Calculated properties

Formula & Space group & System & Theory & Remark & Result \\
\hline
Ge3Te4 & R-3m & - & r²SCAN+rVV10 & doubtful: the k-mesh, or the interpolation on it, may be too coarse & lattice parameter along the a axis 4.090 Å; lattice parameter c 39.14 Å \\
Ba2Au6AgZn & C2/m & (010) slab, 10.3 Å thick film & hybrid DFT (HSE06) & - & work function φ 3.9 eV \\
In2PSb & Cm & - & PET-OMat-S (machine-learned potential) & - & Voigt–Reuss–Hill shear modulus 24.06 GPa; isotropic Young's modulus in the Voigt–Reuss–Hill (VRH) scheme 61.30 GPa; isotropic Poisson ratio (VRH) 0.274; Vickers hardness HV from an empirical formula 3.633 GPa; longitudinal sound speed in the polycrystalline material 3.893 km s⁻¹; transverse sound velocity vt of the polycrystalline aggregate 2.173 km s⁻¹ \\
Zr4FeCu3 & P4/mmm & - & EAM (force field) & without LO-TO splitting & top zone-centre optical mode 228 cm^-1 \\
La5GaSe4 & I4/m & (100) slab, 19.2 Å thick film & vdW-DF & - & electronic density of states near the Fermi level (within about 0.2 eV) 0.511 states/eV per atom \\
Sr2GeNAs & P21/m & - & hybrid DFT (HSE06) & - & lattice parameter along the a axis 6.701 Å; lattice constant b 3.968 Å; lattice parameter c 9.350 Å; density ρ 4.745 g cm⁻³; ⟨dNN⟩ 2.274 Å; β (conventional cell) 108.5 ° \\
W2Mo3S4Se6 & Cm & - & r²SCAN+D3(BJ) & doubtful & conduction-band effective mass 0.70 m_e \\
Cd3HgBeSTe4 & Pm & - & DFT (PBEsol) & doubtful: the gap is so narrow that the bands may be inverted & conduction-band effective mass 0.05 m_e \\
Sr3Mg2Au4Ga2 & P-3m1 & - & DFT (r2SCAN) & - & lattice parameter along the a axis 4.502 Å; lattice parameter c 16.09 Å \\
NbSi2C3 & Imm2 & - & DFT (PBEsol) & - & average volume per atom 11 Å³ per atom \\
NaLi2AcP2 & P-3m1 & - & DFT (PBEsol) & - & formation enthalpy -0.9 eV atom⁻¹ \\
Hf3Ti3TeS5Se6 & P3 & far pair & DFT (r2SCAN) & doubtful: it includes the strain energy of another functional's geometry & defect pairing energy (negative when pairing is favourable) -0.515 eV \\